Simulation summary

rhombohedral scandium fluoride (space group R-3c) by r2SCAN+rVV10//rev-vdW-DF2 (remark: not checked against measurements; has imaginary modes; counts from a magnetic state of an element, which rev-vdW-DF2 finds nonmagnetic) => harmonic ΔG of formation from Sc(s) + F2(g) at 200 °C and 1 bar F2 -3.986 eV atom⁻¹, harmonic ΔG of formation from Sc(s) + F2(g) at 300 °C and 1 bar F2 -3.928 eV atom⁻¹, harmonic ΔG of formation from Sc(s) + F2(g) at 400 °C and 1 bar F2 -3.870 eV atom⁻¹
zinc-blende BP (space group F-43m) by RPBE//rev-vdW-DF2 (remark: not checked against measurements) => harmonic Gibbs formation energy at 200 °C vs. α-boron and black phosphorus -0.398 eV atom⁻¹, harmonic Gibbs formation energy at 300 °C vs. α-boron and black phosphorus -0.392 eV atom⁻¹, harmonic Gibbs formation energy at 400 °C vs. α-boron and black phosphorus -0.387 eV atom⁻¹